* nitrided SiO2 on Si(001), Si atom (bonded to 1 O at 1.68 Å and 3 Si at 2.32 to 2.36 Å; 1.2 Å into the Si from the interface) in a stack: HSE06 (remark: one small model of the interface) q_Si (IAO, ground state) 0.45 e
* (Sr, Ge)-codoped w-AlN with Sr on 4.17% and Ge on 4.17% of cation sites, 0 GPa, Al44Sr2Ge2N48 quasirandom supercell, single configuration: HSE06 (remark: the same calculation in r2SCAN+rVV10 missed its lab check) piezoelectric coupling coefficient k_t^2 6.6 %
* a-InGaO (In:Ga = 1:2), Ga atom (bonded to 5 O; 3.68 Å from the defect) at interstitial H (charge -1; as a hydroxyl; nearest metals In at 2.6 Å, In at 2.7 Å, Ga at 2.9 Å, Ga at 3.0 Å and Ga at 3.2 Å): r2SCAN (remark: not checked against measurements; a learned potential made the glass; metals trap two of the electrons, and in HSE06 such forms are almost never as stable as charge +1; includes a lasting rearrangement of the glass; without the cell's charged background, about 0.2 eV higher per unit of positive charge; with the core hole its sign may differ) initial-state Ga 1s core-level binding energy shift relative to the Ga average in the defect-free film 0.10 eV, initial-state gallium 1s core-electron binding energy minus that of the same atom without the defect 0.08 eV
* conversion of adsorbed CoCl2 and adsorbed SiH3 into adsorbed CoCl and adsorbed SiH3Cl on Co/Si-terminated CoSi(100): harmonic transition-state theory on r2SCAN+rVV10//rev-vdW-DF2 (remark: the same calculation in rev-vdW-DF2 missed its lab check on barriers; the energy of spin polarization is rev-vdW-DF2's; the slab's lower magnetic state isn't used) log₁₀(k_1/s⁻¹), forward step, per site with θ = 1 for each adsorbed reactant, T = 200 °C 1.2, log₁₀(k_1/s⁻¹), forward step, per site with θ = 1 for each adsorbed reactant, T = 300 °C 3.3, log₁₀(k_1/s⁻¹), forward step, per site with θ = 1 for each adsorbed reactant, T = 400 °C 4.8, base-10 logarithm of the per-site reverse rate constant in s⁻¹ at 300 °C and unit coverages 9.5
* C [Fd-3m], As on C's site next to a vacancy of C, charge 0, spin 1/2, about C2h symmetry, nucleus: C with 4 C at 1.52 to 1.56 Å, 1.52 Å from the atom with the most spin, mean of 4 alike: HSE06 carbon-13 contact hyperfine coupling -6.16 MHz, dipolar ¹³C hyperfine coupling constant T (A∥ = a_iso + 2T) 1.89 MHz, site spin magnetisation (Voronoi-cell integration) 0.008 electrons, local s-channel spin population (PAW-sphere projection) -0.001 electrons, spin-up minus spin-down p occupation in the atom's PAW sphere 0.005 electrons
* CsCl-type CuBe: RPBE a-axis length 2.7197 Å [observed: a = 2.7 Å (CsCl type, 298 K)]
* a C dangling bond (backed by three Si) with added NH2 near the interface of SiO2 on the polar faces of 4H-SiC, 0.9 Å into the 4H-SiC from interface 2, the C face, (000-1), of 4H-SiC against SiO2: HISS (remark: one site in one model; one charge is only metastable; a lower structure may be missing; the same calculation in HSE06 missed its lab check) (+2/+1) charge transition level above the VBM of 4H-SiC -0.32 eV
* the reaction RuO(C2H4)F3* → RuOF3* + C2H4* on Ru(0001): r2SCAN+rVV10//rev-vdW-DF2 (remark: this method puts whole depositions too far uphill) ΔE_rxn (species adsorbed separately) -0.52 eV
* diamond cubic Si [Fd-3m], substitutional Ge impurity neighboring a single vacancy, net magnetization 0 μB (q = 0), 1 μB (q = -1), metastable geometry for q = -1: HISS (remark: the spin is unsure; a lower electronic state was found; such barriers missed their lab check, and real ones can be far lower) Marcus barrier for conduction-band electron capture by the 0 charge state 0.07 eV
* two-atom system of uncharged As and Nb in free space, lowest-lying state found, measured from the free-atom dissociation limit: scalar-relativistic ωB97M-V (remark: not checked against measurements) interatomic potential at 0.7 Å 636.1 eV, interatomic potential at 0.8 Å 386.6 eV, interatomic potential at 0.9 Å 245.8 eV, interatomic potential at 1 Å 159.3 eV, interatomic potential at 1.1 Å 103.9 eV, interatomic potential at 1.2 Å 67.84 eV
* Pt(111) without adsorbates, one impact of a neutral 14.3 eV Xe atom, impact at 45° to the surface normal on a slab at 0 K, incoming line at perpendicular distances of 0.44 and 1.89 Å from two uppermost Pt atoms: r2SCAN molecular dynamics (remark: not checked against measurements; one trajectory, not a mean) number of broken bonds remaining in the slab 0.00
* bare a-InGaZnO4 surface, Cl atom (bonded to Ga of the surface) of reacted Si2Cl6 (split into Cl5Si2 (on O and Zn) and Cl (on Ga)), coverage 0.86 × 10¹⁴ cm⁻²: r2SCAN ΔSCF on r2SCAN+rVV10 geometries (remark: not checked against measurements; one small patch, and a learned potential made the glass; other products may be lower) Cl 2p3/2 BE shift (reference: Cl attached to Si in Si2Cl6 vapor) -1.77 eV, initial-state contribution to the Cl 2p3/2 core-level shift relative to Cl bonded to Si in gas-phase Si2Cl6 -0.73 eV, final-state term of ΔBE(Cl 2p3/2) vs. gas-phase Si2Cl6 (reference Cl bonded to Si) -1.04 eV
* reaction NiI* → Ni* + I* on Ni-terminated δ-Ni2Si(100) (axes b < a < c): r2SCAN+rVV10//rev-vdW-DF2 (remark: this method puts whole depositions too far uphill) ΔE_rxn (species adsorbed separately) 0.28 eV
* In2 cluster on freestanding monolayer MoS2 with one in 16 top S atoms missing, putative global minimum, unreacted with the surface: r2SCAN+rVV10 (remark: this method missed its lab check; the flat form isn't level) per-atom atomization energy of the supported cluster, to free atoms and the bare surface 2.47 eV
* monoclinic Ga2O3, Se atom occupying an O lattice site, 3-coordinated O site shared by two Ga octahedra, 1×10²⁰ uncharged defects per cm³: HSE06 (partly with r2SCAN force constants) + T-matrix and Boltzmann transport (remark: the same calculation in r2SCAN missed its lab check) average defect scattering rate of 1.5 THz phonons from mass contrast alone 0.38 ns⁻¹, average defect scattering rate of 2 THz phonons from mass contrast alone 1.7 ns⁻¹, average defect scattering rate of 3 THz phonons from mass contrast alone 18 ns⁻¹, average defect scattering rate of 4 THz phonons from mass contrast alone 26 ns⁻¹, average defect scattering rate of 6 THz phonons from mass contrast alone 28 ns⁻¹
* Co [Fm-3m], self-supporting film (orientation (100), thickness 1.73 nm), 10-atomic-layer-thick film: PBEsol (remark: not checked against measurements) excess energy with respect to bulk at 0 K 0.220 eV atom⁻¹, effective surface energy γ_eff at 0 K (excess energy per nominal area) 2.94 J/m2
* amorphous In-Ga-Zn-O (In:Ga:Zn = 1:4:1), Ga atom (bonded to 4 O; to 5 O without the defect; 3.68 Å from the defect) at interstitial H (charge -1; as H on metal; nearest metals Ga at 1.6 Å, Ga at 2.9 Å, Ga at 3.1 Å, In at 3.2 Å and In at 3.2 Å): HSE06 on r2SCAN geometries (remark: such values missed their lab check; a learned potential made the glass; usually not the lowest form at this charge; includes a lasting rearrangement of the glass; the sign means little, as η is near 1) ⁷¹Ga quadrupole coupling constant (C_Q) -21.5 MHz
* cleavage of the Ge–Si bond by HF in water for the GeH(OH)2-SiH3 cluster model of SiGe, explicit solvation by 3 further H2O, 1 mol dm⁻³ etchant, associative mechanism as an alternative to the lowest route found: r2SCAN-D4/SMD//B3LYP-D4 (remark: this method missed its lab check; ωB97M-V's barriers for Ge and SiGe are far above those from measured etch rates) Gibbs free energy barrier at 25 °C (largest rise from the reactants or any preceding minimum) 151.5 kJ mol⁻¹
* 4H-SiC, B atom occupying a C lattice site, 4H polytype, charge -1, on the C site with 4 Si at 1.89 Å, atom: B with 4 Si at 1.91 Å, part of the defect: r2SCAN ground-state partial charge on boron from Bader analysis -2.62 e
* (10-10) surface of AlN with one NH2 group bound to each outermost aluminum atom and one hydrogen atom to each outermost nitrogen atom, surface Al atom (bonded to 4 N; 2.7 Å below the surface's top heavy atom; one of 6 alike): PBEsol ΔSCF on r2SCAN+rVV10 geometries (remark: its lab check passed, but had no case like this) Al 2p3/2 binding energy shift relative to the substrate peak 0.15 eV
* amorphous HfO2 with 6.7×10¹⁴ OH/cm², reaction [CH3O3S]* + Hf(NMe2)4 → NMe2* + [CH3O3S]Hf(NMe2)3* (Hf(NMe2)4 = tetrakis(dimethylamido)hafnium) at a full inhibitor layer of methanesulfonic acid (bound by MeSO3H + OH* → CH3SO3* + H2O; 4.2 per nm²), less one molecule per cell,, 1.19 nm² periodic slab model: ωB97M-V//r2SCAN+rVV10 (remark: not checked against measurements; in the adsorbed product the ligand only bridges to the surface; one patch of a glass that a learned potential made; the reference layer relaxed to a lower form) reaction energy with the products still adsorbed, referenced to the separated reactants -0.94 eV
* methylated amorphous SiO2 (a model of SiOCH), with 2.8 Si-CH3 and 1.4 OH per nm², carrying the product of O-H* + Ru(C6H6)(chd) → O-Ru(C6H6)(chd·H)*, reaction Ru(C6H6)(chd·H)* + H2 → RuH(C6H6)* + chd·H2, 1.45 nm² cell, gas at 10 Pa: transition-state theory on optB88-vdW//r2SCAN+rVV10 (remark: not checked against measurements; a lower path may exist; an unconfirmed saddle; one patch of a glass that a learned potential made; the saddle may be that of another motion; the slab may have a lower form; with estimated vibrations) log10 of the rate constant from the adsorbed state in s⁻¹ at 250 °C -1.6
* CH2CHCHCH2O* + O* → CH2CHCHCHO* + OH* on Ir(211): harmonic transition-state theory on optB88-vdW//rev-vdW-DF2 (remark: the same calculation in rev-vdW-DF2 missed its lab check on barriers) log₁₀(k_1/s⁻¹), forward step, per site with θ = 1 for each adsorbed reactant, T = 200 °C -10.2, log₁₀(k_1/s⁻¹), forward step, per site with θ = 1 for each adsorbed reactant, T = 300 °C -6.2, log₁₀(k_1/s⁻¹), forward step, per site with θ = 1 for each adsorbed reactant, T = 400 °C -3.3, base-10 logarithm of the per-site reverse rate constant in s⁻¹ at 300 °C and unit coverages -9.5
* argutite (GeO2), Ru interstitial migration, path: the lowest for long-range travel along one line, charge +2: HSE06 (remark: a rival form or path lies close; not checked against measurements) pressure derivative of the migration barrier, dE_m/dP 4.9 Å^3, ∂E_m/∂ε_biax in the (001) plane, tensile strain positive 12 meV/%, lower limit over orientations of the slope of hopping barrier versus tensile strain, uniaxial loading along [100] -51 meV/%, maximum strain derivative of the migration barrier over orientations, uniaxial stress along [100] (tensile strain positive) 57 meV/%